Computed values

compound; symmetry; case; theory; result
Zn2SiF8 (100); C2/m; 8.7 Å film; HISS; VBM depth below vacuum 10.77 eV
ZrBrCl; P21/m; -; r²SCAN+D3(BJ)-ATM; formation energy per atom -1.82 eV/atom